LAK on r2SCAN geometries predicts that an O atom (bonded to 1 Ga and 2 Zn; 2.58 Å from the defect) at interstitial H (charge -1; as H on metal; nearest metals Ga at 1.7 Å, Zn at 1.7 Å, Zn at 2.8 Å, Ga at 3.1 Å and Zn at 3.2 Å) in InGaZnO4 (amorphous) (remark: such values missed their lab check; a learned potential made the glass; usually not the lowest form at this charge) has a quadrupole coupling C_Q of ¹⁷O of -4.32 MHz.
r²SCAN gives an O atom (bonded to 1 Ga and 2 Zn; 3.47 Å from the defect) at interstitial H (charge +1; as a hydroxyl; nearest metals Zn at 2.2 Å, Zn at 2.4 Å, Zn at 2.4 Å, Ga at 2.6 Å and Zn at 2.8 Å) in a-In–Ga–Zn–O with cation ratio In:Ga:Zn = 1:3:6 (remark: such values missed their lab check; a learned potential made the glass; includes a lasting rearrangement of the glass) a quadrupole coupling C_Q of ¹⁷O of 5.40 MHz and a field-gradient asymmetry η of 0.32.
r²SCAN gives an O atom (bonded to 1 Ga and 2 Zn; 2.63 Å from the defect) at interstitial H (charge -1; as H on metal; nearest metals Zn at 1.7 Å, Zn at 1.7 Å, Ga at 2.8 Å, Ga at 3.0 Å and Ga at 3.4 Å) in a-In–Ga–Zn–O with cation ratio In:Ga:Zn = 1:3:2 (remark: such values missed their lab check; a learned potential made the glass; usually not the lowest form at this charge; the sign means little, as η is near 1) a quadrupole coupling C_Q of ¹⁷O of 4.37 MHz and a field-gradient asymmetry η of 0.93.
LAK on r2SCAN geometries gives an O atom (bonded to 3 In and 1 Ga; 3.76 Å from the defect) at an O vacancy holding one H (charge +1; as H on metal; the missing O was bonded to 2 In and 2 Zn; nearest metals Zn at 1.8 Å, Zn at 1.9 Å, In at 2.0 Å, In at 2.6 Å and In at 3.7 Å) in a-In–Ga–Zn–O with cation ratio In:Ga:Zn = 4:2:3 (remark: such values missed their lab check; a learned potential made the glass) a quadrupole coupling C_Q of ¹⁷O of 2.25 MHz.
r²SCAN gives an O atom (bonded to 1 In and 2 Ga; 3.14 Å from the defect) at interstitial H (charge -1; as H on metal; nearest metals Ga at 1.6 Å, Ga at 2.5 Å, Ga at 2.5 Å, In at 2.9 Å and Ga at 3.2 Å) in amorphous oxide of In and Ga in the atomic ratio 1:1 (remark: such values missed their lab check; a learned potential made the glass; usually not the lowest form at this charge) a quadrupole coupling C_Q of ¹⁷O of 6.10 MHz and a field-gradient asymmetry η of 0.40.
r²SCAN predicts that an O atom (bonded to 1 In, 1 Ga and 1 Zn; 3.06 Å from the defect) at an O vacancy (charge +2; the missing O was bonded to 3 Ga; nearest metals Ga at 2.0 Å, Ga at 2.1 Å, Ga at 2.2 Å, Ga at 2.9 Å and Ga at 3.5 Å) in a-In–Ga–Zn–O with cation ratio In:Ga:Zn = 1:4:1 (remark: such values missed their lab check; a learned potential made the glass; includes a lasting rearrangement of the glass) has a quadrupole coupling C_Q of ¹⁷O of 4.58 MHz and a field-gradient asymmetry η of 0.44.